Computed values

PBEsol (partly with r²SCAN force constants) + T-matrix and Boltzmann transport gives a P_C center in 3C-SiC (1E20 defects/cc, defect charge +1, free-carrier scattering off) (remark: the same calculation in r2SCAN missed its lab check on dopants that give free carriers; the defect's scattering is probably a little low; may not be converged in the phonon mesh) a phonon heat conductivity at a temperature of 200 K of 492 W/m·K, a phonon heat conductivity at a temperature of 400 K of 219 W/m·K and a phonon heat conductivity at a temperature of 600 K of 145 W/m·K.